Simulation summary

Ga2InN3 in P-3m1, -1% uniaxial strain along [11-20] by GFN1-xTB (tight binding) => strain energy per atom 0.594 meV/atom, tension-positive uniaxial stress -1.612 GPa